(100)-oriented Si₀.₅Ge₀.₅ in the 2×1 dimer reconstruction with one chemisorbed H at every dimer atom, Ge atom (in Cl3Ge; bonded to 3 Cl, and to Ge of the surface) of reacted GeCl4 (split into Cl3Ge (on Ge) and Cl (on Si)), surface coverage 0.82 nm⁻² by HSE06 ΔSCF on r2SCAN+rVV10 geometries (remark: its lab check passed, but had no case like this; one random arrangement of the alloy; a 3p hole stands in for the 3d one; other products may be lower) -> Ge 3d5/2 binding energy (referenced to the vacuum level of the adsorbate-free surface, calibrated to one measured line) 36.02 eV, XPS chemical shift of Ge 3d5/2 from the substrate component 2.34 eV
Ge(100)-(2×1), with one H on each dimer atom, surface Ge atom (bonded to 3 Ge, and to Hf of the adsorbate; 0.2 Å above the adsorbate-free surface's top heavy atom) beside the adsorbed product of the step Ge-H* + Hf(NMe2)4 → Ge-Hf(NMe2)3* + HNMe2, coverage 0.78 per nm² by PBEsol ΔSCF on r2SCAN+rVV10 geometries (remark: its lab check passed, but had no case like this; a 3p hole stands in for the 3d one; the product may have lower forms) -> Ge 3d5/2 binding energy (referenced to the vacuum level of the adsorbate-free surface, calibrated to one measured line) 33.35 eV, XPS chemical shift of Ge 3d5/2 from the substrate component -0.35 eV